DFT results

Ba2LaRuO6 (R-3), W substituting for Ba, 1 in 8
functional: PBEsol+U
remark: not the ground state
net spin moment of the cell: 8.002 μB
largest spin moment on one atom: 1.414 μB

zincblende zinc sulfide (F-43m), nickel incorporated on the zinc sublattice, sublattice concentration 1/16
functional: r²SCAN
net spin moment of the cell: 2 μB
largest spin moment on one atom: 1.351 μB